Ga$_2$InAlO$_6$ (space group No. 144) by LDA (remark: doubtful: it includes the strain energy of another functional's geometry) -> ΔH$_{mix}$ relative to InGaO$_3$ (P61) and AlGaO$_3$ (P61) 21.68 meV/atom